* SrThAs2 (R-3m): r2SCAN+rVV10 crystallographic density D_x 6.65 g/cm^3, decomposition energy (negative if stable) -89 meV atom⁻¹, atomisation energy per atom 5.20 eV per atom
* MoP2S2 (P3m1): rev-vdW-DF2 net magnetic moment μ 0.00 μB/atom
* AgBCdS3 (Cc): r2SCAN+rVV10 mean atomic volume 19.4 Å³ per atom
* NSOF7 (P1): rev-vdW-DF2 net magnetic moment μ 0.00 μB/atom
* Tl3LaS3 (P21/m), (001) surface: r2SCAN+rVV10 surface formation energy 0.17 J m⁻²
* LuScPdB3C3Bi (R3): DFT-r2SCAN bulk modulus B 112 GPa
* Ba4ZrN4 (P-1): DFT-r2SCAN net magnetic moment μ 0.00 μB/atom
* C2N4SrZn (Ccce): HSEsol computed minimum direct energy gap 5.04 eV, computed E_gap with SO coupling 4.86 eV, crystallographic density D_x 3.88 g/cm^3, decomposition energy (negative if stable) 45 meV atom⁻¹